Computed values

Compound; Symmetry; System; experiment; Theory; Remark; Result
body-centered cubic niobium; -; -; -; PBEsol; -; "DOS within ~0.2 eV of EF 1.475 states/eV per atom; mean magnitude of the group velocity on the Fermi surface 5.752 10⁵ m/s"
GeSb2S2Te2; Imm2; -; -; PBEsol; -; average volume per atom 27.3 Å³/atom
HfSi₅N₈; Pm; +1.2% (001) biaxial strain; -; PBEsol; -; "distance from nitrogen to the furthest atom in its first coordination sphere 1.812 Å; relative change in the (001) interplanar spacing -0.922 %"
RuCoSi₂Sb₂; R3m; +0.5% (0001) biaxial strain; -; PBEsol; -; calculated electronic band gap 0.00 eV
ordered Sn₀.₁₂₅Si₀.₃₇₅Ge₀.₅; P-43m; -; -; PBEsol; -; "Voigt–Reuss–Hill shear modulus 47.52 GPa; E_VRH 117.1 GPa; C11 120.0 GPa; C12 49.17 GPa; C44 57.88 GPa"
WS₂ (tungsten disulfide); -; 2D form, +3% in-plane biaxial strain; -; PBE; without LO-TO splitting; highest-frequency Γ mode without LO–TO splitting 410 cm^-1
EuB₆ (europium hexaboride); Pm-3m; -; highest zone-centre phonon 1238 cm⁻¹ (powder, A1g mode, Raman); r2SCAN; without LO-TO splitting; highest-frequency Γ mode without LO–TO splitting 1255 cm^-1
PbSrSn₂O₆; P4/mmm; -; -; PBE; doubtful; hole effective mass (harmonic mean over directions) 1.277 m_e
Y₂InN₃; P-3m1; -; -; PBEsol; -; average electron effective mass 0.28 m_e
WMo₃SeTe₇; P3m1; -0.75% (0001) biaxial strain; -; rev-vdW-DF2; -; average electron effective mass 0.49 m_e
Hf₂TiS₆; C2/m; -1% (001) biaxial strain; -; r²SCAN+D3(BJ); -; "distance from hafnium to the furthest atom in its first coordination sphere 2.536 Å; relative change in the (001) interplanar spacing 0.443 %"
NiZnInBi; P3m1; -; -; LDA; -; "DOS within ~0.2 eV of EF 0.380 states/eV per atom; mean magnitude of the group velocity on the Fermi surface 8.262 10⁵ m/s"